Computed values

compound & case & theory & remark & ¹¹⁵In quadrupole coupling C_Q (eQV_zz/h) [MHz] \\
\hline
a-InGaZnO4 at a low density of 5.53 g/cm³ & In atom (bonded to 6 O; to 5 O without the defect; 2.56 Å from the defect) at interstitial H (charge -1; as a hydroxyl; nearest metals Ga at 2.4 Å, In at 2.6 Å, In at 2.7 Å, Ga at 2.7 Å and Ga at 2.9 Å) & HSE06 on r2SCAN geometries & such values missed their lab check, which had only other elements; a learned potential made the glass; metals trap two of the electrons, and in HSE06 such forms are almost never as stable as charge +1 & 182 \\